Calculated properties

r²SCAN+rVV10//rev-vdW-DF2 gives the (111) surface of Ni2Si (space group Pnma) (outer planes as cut: Si/Ni2/Si/Si at depths of 0.0/0.2/0.4/0.6 Å, axes: 5.0 × 3.7 × 7.0 Å) (remark: not checked against measurements) a work function of 4.80 eV. In the lab, Ni2Si (Pnma) shows a work function of 4.94 eV. PBE0-D3(BJ)//ωB97X-D3(BJ) predicts that the gas-phase reaction Ru(chd)(CO)2 + cyclo[NHSiH2NHSiH2] → RuH(cyclo[NSiH2NHSiH2])(chd)(CO)2 (second reactant: a molecular model of a silazane ring of two Si; surface modeled: silicon nitride; chd: 1,3-cyclohexadiene) (remark: not checked against measurements; the pair has a much lower bound form, so the molecule may stay on the site instead; a structure keeps a stray imaginary mode; the path may end in a higher isomer of the product) has a reaction enthalpy at 298 K of 22.9 kJ/mol. HSE06 on r²SCAN geometries predicts that a Zn atom (bonded to 4 O at 1.90 to 2.05 Å) (the lower in coupling of 2 such) in amorphous multicomponent oxide with In, Ga and Zn cations in a mole ratio of 3:1:2 (no defects, quench #4) (remark: such values missed their lab check; a learned potential made the glass; the sign means little, as η is near 1) has a quadrupole coupling C_Q of ⁶⁷Zn of -20.0 MHz. optB88-vdW//rev-vdW-DF2 gives the (100) surface of Al3Ta (space group I4/mmm) (axes: 3.8 × 3.8 × 8.6 Å) (remark: not checked against measurements) a surface energy of 1.99 J/m².